First-principles data

We ran DFT-LDA on InGaS2 [R3m, no. 160] and found that its electron effective mass is 0.13 m_e.